DFT results

| formula | symmetry | system | theory | remark | result |
|---|---|---|---|---|---|
| Al3 Cu1 | C2/m, No. 12 | (010) surface plane, film thickness 7.0 Å | DFT-LDA | - | density of states within about 0.2 eV of the Fermi energy 0.412 states/eV per atom |
| S2 Se2 Sn1 V1 | Pm, No. 6 | free-standing 2D crystal, layer number N = 1 | PET-OMat-S (machine-learned potential) | doubtful: it includes the strain energy of another functional's geometry | E_form -0.48 eV per atom |
| ordered GaTe₀.₅Se₀.₅ | - | free-standing 2D crystal | GGA-PBE | doubtful | conduction band minimum below the vacuum level 3.72 eV |
| Li11 Mg1 | P-6m2, No. 187 | - | GGA-PBEsol | - | lattice parameter along the a axis 3.090 Å; unit-cell edge length c 29.85 Å |